Computed values

1. Nb4V2Si5 [Ibam], at the r2SCAN equilibrium geometry, lattice constants ordered c < a < b: LAK ballistic conductance per area (across the (001) plane) 0.420 ×10¹⁵ S/m², ballistic conductance per area (across the (100) plane) 0.379 ×10¹⁵ S/m², ballistic conductance per area (across the (010) plane) 0.271 ×10¹⁵ S/m², ballistic conductance per area (across the (110) plane) 0.365 ×10¹⁵ S/m², ballistic conductance per area (across the (101) plane) 0.425 ×10¹⁵ S/m², ballistic conductance per area (across the (011) plane) 0.416 ×10¹⁵ S/m²
2. CrB-type molybdenum monoboride: TASK (remark: not checked against measurements) ballistic conductance per area (across the (001) plane) 1.23 ×10¹⁵ S/m², ballistic conductance per area (across the (100) plane) 0.898 ×10¹⁵ S/m², ballistic conductance per area (across the (010) plane) 0.967 ×10¹⁵ S/m², ballistic conductance per area (across the (110) plane) 0.917 ×10¹⁵ S/m², ballistic conductance per area (across the (101) plane) 1.05 ×10¹⁵ S/m², ballistic conductance per area (across the (011) plane) 1.19 ×10¹⁵ S/m²
3. Ba3Al2Ge2 [Immm], relaxed using the r2SCAN functional, a the shortest axis and c the longest: DFT-PBEsol ballistic conductance per area (across the (001) plane) 0.0522 ×10¹⁵ S/m², ballistic conductance per area (across the (100) plane) 0.268 ×10¹⁵ S/m², ballistic conductance per area (across the (010) plane) 0.157 ×10¹⁵ S/m², ballistic conductance per area (across the (110) plane) 0.241 ×10¹⁵ S/m², ballistic conductance per area (across the (101) plane) 0.262 ×10¹⁵ S/m², ballistic conductance per area (across the (011) plane) 0.153 ×10¹⁵ S/m²
4. CaAg [Cmcm]: RPBE (remark: not checked against measurements) ballistic conductance per area (across the (001) plane) 0.594 ×10¹⁵ S/m², ballistic conductance per area (across the (100) plane) 0.390 ×10¹⁵ S/m², ballistic conductance per area (across the (010) plane) 0.473 ×10¹⁵ S/m², ballistic conductance per area (across the (110) plane) 0.413 ×10¹⁵ S/m², ballistic conductance per area (across the (101) plane) 0.537 ×10¹⁵ S/m², ballistic conductance per area (across the (011) plane) 0.589 ×10¹⁵ S/m²
5. KCu4Sb2 [R-3m], r2SCAN structure: LAK ballistic conductance per area (across the (0001) plane) 0.0213 ×10¹⁵ S/m², ballistic conductance per area (across the (10-10) plane) 0.423 ×10¹⁵ S/m², ballistic conductance per area (across the (11-20) plane) 0.403 ×10¹⁵ S/m², ballistic conductance per area (across the (10-11) plane) 0.419 ×10¹⁵ S/m²
6. SnTa3S6 [P63/mcm], r2SCAN structure: r²SCAN + SOC ballistic conductance per area (across the (0001) plane) 0.0422 ×10¹⁵ S/m², ballistic conductance per area (across the (10-10) plane) 0.243 ×10¹⁵ S/m², ballistic conductance per area (across the (11-20) plane) 0.245 ×10¹⁵ S/m², ballistic conductance per area (across the (10-11) plane) 0.230 ×10¹⁵ S/m²
7. Cs2Cu5Se4 [Cmcm], DFT-r2SCAN optimised structure, a0 < c0 < b0: DFT (r2SCAN) ballistic conductance per area (across the (001) plane) 0.0602 ×10¹⁵ S/m², ballistic conductance per area (across the (100) plane) 0.270 ×10¹⁵ S/m², ballistic conductance per area (across the (010) plane) 0.0282 ×10¹⁵ S/m², ballistic conductance per area (across the (110) plane) 0.265 ×10¹⁵ S/m², ballistic conductance per area (across the (101) plane) 0.261 ×10¹⁵ S/m², ballistic conductance per area (across the (011) plane) 0.0537 ×10¹⁵ S/m²
8. Nb3Be2 [P4/mbm]: RPBE (remark: not checked against measurements) ballistic conductance per area (across the (001) plane) 0.883 ×10¹⁵ S/m², ballistic conductance per area (across the (100) plane) 0.734 ×10¹⁵ S/m², ballistic conductance per area (across the (110) plane) 0.683 ×10¹⁵ S/m², ballistic conductance per area (across the (101) plane) 0.867 ×10¹⁵ S/m², ballistic conductance per area (across the (111) plane) 0.845 ×10¹⁵ S/m², ballistic conductance per area (mean over all planes) 0.786 ×10¹⁵ S/m²
9. Li2PtIn [F-43m], r2SCAN structure: LAK ballistic conductance per area (across the (001) plane) 0.820 ×10¹⁵ S/m², ballistic conductance per area (across the (110) plane) 0.781 ×10¹⁵ S/m², ballistic conductance per area (across the (111) plane) 0.786 ×10¹⁵ S/m²
10. LaNiBN [P4/nmm], structure optimized with r2SCAN: DFT-PBEsol ballistic conductance per area (across the (001) plane) 0.465 ×10¹⁵ S/m², ballistic conductance per area (across the (100) plane) 0.689 ×10¹⁵ S/m², ballistic conductance per area (across the (110) plane) 0.698 ×10¹⁵ S/m², ballistic conductance per area (across the (101) plane) 0.652 ×10¹⁵ S/m², ballistic conductance per area (across the (111) plane) 0.671 ×10¹⁵ S/m²
11. Pd5TlAs [P4/mmm], structure optimized with r2SCAN: r²SCAN + SOC ballistic conductance per area (across the (001) plane) 0.260 ×10¹⁵ S/m², ballistic conductance per area (across the (100) plane) 0.194 ×10¹⁵ S/m², ballistic conductance per area (across the (110) plane) 0.208 ×10¹⁵ S/m², ballistic conductance per area (across the (101) plane) 0.215 ×10¹⁵ S/m², ballistic conductance per area (across the (111) plane) 0.214 ×10¹⁵ S/m²
12. Hf3Cu4Si4 [Immm], r2SCAN structure, axes a < b < c: DFT-PBEsol ballistic conductance per area (across the (111) plane) 0.411 ×10¹⁵ S/m²
13. LaGa6 [P4/nbm], structure optimized with r2SCAN: r²SCAN + SOC ballistic conductance per area (across the (001) plane) 0.171 ×10¹⁵ S/m², ballistic conductance per area (across the (100) plane) 0.275 ×10¹⁵ S/m², ballistic conductance per area (across the (110) plane) 0.306 ×10¹⁵ S/m², ballistic conductance per area (across the (101) plane) 0.248 ×10¹⁵ S/m², ballistic conductance per area (across the (111) plane) 0.280 ×10¹⁵ S/m²
14. C15b AuBe5, structure optimized with r2SCAN: LAK ballistic conductance per area (across the (001) plane) 0.572 ×10¹⁵ S/m², ballistic conductance per area (across the (110) plane) 0.557 ×10¹⁵ S/m², ballistic conductance per area (across the (111) plane) 0.555 ×10¹⁵ S/m²
15. WRh3 [P63/mmc]: DFT (r2SCAN) (remark: not checked against measurements) ballistic conductance per area (across the (0001) plane) 0.782 ×10¹⁵ S/m², ballistic conductance per area (across the (10-10) plane) 0.638 ×10¹⁵ S/m², ballistic conductance per area (across the (11-20) plane) 0.631 ×10¹⁵ S/m², ballistic conductance per area (across the (10-11) plane) 0.790 ×10¹⁵ S/m², ballistic conductance per area (mean over all planes) 0.735 ×10¹⁵ S/m²
16. dizirconium silicide [I4/mcm], structure optimized with r2SCAN: LAK ballistic conductance per area (across the (001) plane) 0.509 ×10¹⁵ S/m², ballistic conductance per area (across the (100) plane) 0.282 ×10¹⁵ S/m², ballistic conductance per area (across the (110) plane) 0.280 ×10¹⁵ S/m², ballistic conductance per area (across the (101) plane) 0.446 ×10¹⁵ S/m², ballistic conductance per area (across the (111) plane) 0.408 ×10¹⁵ S/m²